{"formula": "half-reaction [GeF(OH)4]⁻(aq) + 2 H⁺(aq) + 2 e⁻ → [GeF(OH)2]⁻(aq) + 2 H2O", "xc": "r2SCAN-D4/SMD//B3LYP-D4 with no outer waters", "remark": "the same calculation in ωB97M-V/SMD missed its lab check; the method's mean absolute error on like measurements is 0.26 V", "standard reduction potential vs SHE [V]": -0.25}
{"formula": "alpha-quartz silicon(IV) oxide", "case": "Mg replacing Si complexed with Ga replacing Si, charge-state-specific ground-state geometry", "xc": "DD-r2SCAN", "remark": "the pair may not be bound; depends on the cell's size; its two charges lie on unlike sites or axes; not checked against measurements", "pressure coefficient of the transition level's height above the valence band (-1/-2) [meV/GPa]": -38, "pressure coefficient of the transition level's depth below the conduction band (-1/-2) [meV/GPa]": 167}
{"formula": "the product complex of the gas-phase ligand exchange TiHI3 + SiH4 → TiH2I2 + SiH3I", "case": "singlet", "xc": "r2SCAN-D4//ωB97X-D3(BJ)", "remark": "not checked against measurements", "enthalpy at 298 K relative to the separated reactants [kJ/mol]": 90.6}
{"formula": "bixbyite indium sesquioxide", "sg": "Ia-3", "case": "As replacing O, spin state with total moment 0 μB for defect charge +3 and 1 μB for defect charge +2, metastable form of the defect at charge +3", "xc": "DD-r2SCAN", "remark": "it has rearranged away from the named sites; a lower electronic state was found; one charge is never the lowest (negative U); the host also self-traps holes; such values missed their lab check", "vertical emission energy if radiative (hole capture at charge +2) [eV]": 0.16}
{"formula": "cubic boron monoarsenide", "sg": "F-43m", "case": "Rh replacing B", "xc": "hybrid DFT (HSE06)", "zero phonon line (electron capture at charge +1) [eV]": 1.22, "relaxation energy (electron capture at charge +1) [eV]": 0.36, "mean phonon energy (electron capture at charge +1) [meV]": 32, "lower bound on the Huang Rhys factor (electron capture at charge +1)": 11.3, "classical barrier to nonradiative capture (electron capture at charge +1) [eV]": 0.53, "emission peak if radiative (electron capture at charge +1) [eV]": 0.87}
{"formula": "gas-phase reaction Mo(N(CH3)2)4 + cyclo[OSiH2OSiH2] → Mo(OSiH2OSiH2N(CH3)2)(N(CH3)2)3", "case": "second reactant: a molecular model of a siloxane ring of two Si; surface modeled: silica", "xc": "r2SCAN-D4//ωB97X-D3(BJ)", "remark": "not checked against measurements", "reaction enthalpy at 298 K [kJ/mol]": -128.2}
{"formula": "hydroxylated β-Ga2O3(010) (5.8 terminal OH/nm², 5.8 bridging OH/nm²)", "case": "C atom (in CH3Ga; bonded to 3 H and Ga) of the adsorbed product of the step O-H* + O-GaMe2* → (O)2GaMe* + CH4 (earlier: GaMe3 binds at O-H and loses Me as CH4), coverage = 0.73/nm2", "xc": "r2SCAN+rVV10", "remark": "the product may have lower forms", "bond length C-H [Å]": 1.09, "bond length C-Ga [Å]": 1.95, "height above the adsorbate-free surface's top heavy atom [Å]": 1.7}
{"formula": "interstitial H at the coherent interface of C54 TiSi2(001) with O-terminated α-quartz SiO2(0001)", "case": "0.59 nm² per solute atom, 1:1 coincidence of surface unit cells, 0.1° in-plane rotation, strain in SiO2 of -2.9% and -3.4%, a-axis shortest and c-axis longest", "xc": "RPBE", "remark": "the same calculation in r2SCAN missed its lab check; an idealized interface, with no sites tried inside the SiO2; the fracture surfaces are metastable; the host has moments that may be an artifact; the conductor would break within itself first; the bare oxygen-rich face may have a lower form", "Rice-Wang change in the work of separation per solute atom (negative if embrittling) (solute on the TiSi2 fracture surface) [eV]": -1.03}
{"formula": "the gas-phase dissociative electron attachment e⁻ + FeCp(NH2) → Fe(NH2)⁻ + Cp", "xc": "CCSD(T)//ωB97X-D3(BJ)", "remark": "not checked against measurements", "thermochemical threshold energy at 0 K [eV]": 2.85}
{"formula": "CHOH adsorbed on Ru(10-15) precovered with 1.8 PhEt per nm²", "case": "1.69 nm² cell, PhEt: ethylbenzene", "xc": "rev-vdW-DF2", "remark": "this method missed its lab check on clean surfaces", "formation energy (against CH4(g), H2O(g) and H2(g)) [eV]": 0.89}
{"formula": "reaction Rh(acac)(CO)2* → Rh(CH3C(O)CHC(CH2)O)(CO)2* + H* on Rh(211) precovered with 11.2 B per nm²", "case": "1.78 nm² cell, acac: acetylacetonate", "xc": "RPBE//rev-vdW-DF2", "energy of the transition state relative to the gas-phase reactant [eV]": -0.29}
{"formula": "H_O in a-SnZnO (Sn:Zn = 1:1)", "case": "Fermi level at the conduction-band minimum, relative to ½O2 and ½H2", "xc": "DD-PBE0", "remark": "a learned potential made the glass; not checked against measurements; some of its traps are shallow in r2SCAN, and may ionise in a larger cell", "standard deviation over sites of the formation energy (charge -1) [eV]": 0.49}